Calculated properties

With hybrid DFT (HSE06), we obtain for pyrite-type tin(IV) oxide (+1% uniaxial strain along [111]) a lattice parameter a of 5.095 angstrom, a ρ_calc of 7.571 g/cm³, a mean nearest-neighbour distance of 2.076 angstrom, a minimum distance from Sn to its nearest neighbors of 2.072 angstrom, a longest Sn–neighbour distance in the first coordination sphere of 2.092 angstrom and an avg. transverse strain εT of -0.265 %. When unstrained SnO2 (cassiterite, P42/mnm) is measured, the density is 6.99 g/cm³ (pure material).